DFT results

Compound & Space group & System & Theory & Remark & Result \\
\hline
amorphous InGaZnO4 of low density (4.75 g/cm³) & - & O atom (bonded to 1 In, 1 Ga and 1 Zn at 1.78 to 2.06 Å), defect-free, quenched sample 1 & r2SCAN & such values missed their lab check; a learned potential made the glass & ¹⁷O quadrupolar coupling constant C_Q 4.61 MHz; EFG asymmetry parameter η 0.68 \\
CH$_{2}$NH* → CH$_{2}$* + NH* on Mo(111) & - & - & rev-vdW-DF2 & this method missed its lab check & forward activation barrier from the adsorbed reactant 0.90 eV; transition-state energy referenced to the vapour-phase reactant -1.48 eV \\
reaction Ta((CH3)3CN)(N(CH3)2)(NH2)* → Ta((CH3)3CN)(N(CH3)2)* + NH2* on N-terminated ε-TaN(10-11) & - & - & harmonic transition-state theory on RPBE//rev-vdW-DF2 & - & log10(k$_{f}$/s⁻¹) at 200 °C 4.7; log10(k$_{f}$/s⁻¹) at 300 °C 6.2; log10(k$_{f}$/s⁻¹) at 400 °C 7.3; log10 k$_{b}$ (s⁻¹ per site, unit coverages) at 300 °C 5.3 \\
wurtzite AlN doped with 33.3% In on the cation sites & - & (0001) film at +2% biaxial strain, one quasi-random Al32In16N48 cell & LDA & the same calculation in r2SCAN+rVV10 missed its lab check & high-frequency relative permittivity ε$_{∞}$ perpendicular to c 5.44; high-frequency dielectric constant parallel to the c axis 5.64 \\
the aqueous cleavage of the Si-N bond of Si(NH2)(OH)2-N(SiH3)2 (a cluster model of silicon nitride) by OH⁻ & - & 3 further explicit waters, etchant at 1 mol/L, associative path & LC-ωPBE-D3(BJ)/SMD//B3LYP-D4 & this method missed its lab check; in ωB97M-V/SMD it lies below a neighboring minimum, so is no barrier from that side & ΔG(TS3, H transfer) vs. separated reactants at 25 °C 20.8 kJ mol⁻¹ \\
bare NiAl (110) substrate & - & I atom (in I3Ti; bonded to Ti; one of 2 alike) of reacted TiI4 (split into I3Ti (on Ni) and I (on Al and Ni)), coverage 1.08 per nm² & r2SCAN ΔSCF on r2SCAN+rVV10 geometries & not checked against measurements; other products may be lower & core-level I 3d5/2 binding-energy shift (relative to I bonded to Ti in gaseous titanium tetraiodide, after adding the adsorbate-free surface's work function) -1.76 eV; initial-state part of the I 3d5/2 shift (relative to I bonded to Ti in gaseous titanium tetraiodide, after adding the adsorbate-free surface's work function) 0.23 eV; final-state (screening) part of the I 3d5/2 shift (relative to I bonded to Ti in gaseous titanium tetraiodide, after adding the adsorbate-free surface's work function) -1.99 eV \\
cubic Ir & Fm$\bar{3}$m & interstitial O diffusion, under 1 bar of O2, as if the solution stayed dilute and no compound formed & r2SCAN+rVV10 + harmonic transition-state theory on rescaled r2SCAN geometries and vibrations & the same calculation in r2SCAN missed its lab check on diffusivities & base-10 logarithm of the permeability in atoms per meter per second at 100 °C -46.5; base-10 logarithm of the permeability in atoms per meter per second at 400 °C -17.8; base-10 logarithm of the permeability in atoms per meter per second at 800 °C -4.4 \\
H-terminated Si(110) & - & reaction SiHCl3(g) + H* → SiHCl2* + HCl(g) (exchange with a surface group; the two bonds swap partners) at a surface Si atom, 1.25 nm² cell & ωB97M-V//r2SCAN+rVV10 & not checked against measurements & adsorption energy prior to reaction, negative for binding -0.33 eV; energy change on going from the separated reactants to the separated products 0.80 eV; energy change from separated reactants to products still adsorbed on the surface 0.56 eV; energy cost of desorbing the gaseous product from the surface 0.24 eV \\
Al$_{2}$O$_{3}$ (amorphous, 7.2 surface OH per nm²) & - & O atom (in CO2; bonded to C; accepting 2 H bonds from O) of reacted CO2 (turned into CHO3 (with OH from the slab, on Al)), coverage 0.90 per nm² & r2SCAN ΔSCF on r2SCAN+rVV10 geometries & one small patch, and a learned potential made the glass; the surface is metastable, as it has a lower form; other products may be lower & O 1s XPS peak position on a binding-energy scale zeroed at the adsorbate-free surface's vacuum level and calibrated with one measured line 537.31 eV; binding energy offset of the oxygen 1s photoemission peak from the substrate's own peak 1.28 eV; ΔBE_initial(O 1s) vs. substrate peak 0.57 eV; relaxation contribution to the O 1s chemical shift with respect to the substrate peak 0.71 eV \\
hexagonal Zr$_{3}$O & P6$_{3}$22 & r2SCAN structure & HSE06 + Boltzmann transport with a constant mean free path & the same calculation in r2SCAN missed its lab check; so anisotropic that a polycrystal's value can lie far from the mean & 1/(e·abs(mean R$_{H}$)) at 295 K 5.30 ×10²² cm⁻³; Hall mobility per nm of mean free path at 295 K 0.520 cm² V⁻¹ s⁻¹ \\
zircon-type HfSiO$_{4}$ & - & Cu$_\text{Hf}$, in its lowest form at each charge & DD-r2SCAN & not checked against measurements & relaxation volume at charge -3, Fermi level at the top of the valence band 9.6 Å3; relaxation volume in charge state -3 with the Fermi level at the conduction band minimum -2.1 Å3; rate of change of the formation energy with equibiaxial tensile strain in (001), charge -3, Fermi level at the top of the valence band -130 meV/%; first derivative of the defect formation energy with respect to tensile strain, [100] uniaxial stress, q = -3, Fermi level pinned at the top of the valence band -62 meV/% \\
elementary step SiClI$_{3}$* + * → SiClI$_{2}$* + I* on tetragonal MoSi$_{2}$(112) with Si termination & - & - & harmonic transition-state theory on r2SCAN+rVV10//rev-vdW-DF2 & the same calculation in rev-vdW-DF2 missed its lab check on barriers; the saddle is mainly another motion than the bond's breaking; further bonds break past the saddle & log10 k$_{b}$ (s⁻¹ per site, unit coverages) at 300 °C 6.5; log10 of the probability of reaction per surface impingement from the gas at 300 °C 0.0 \\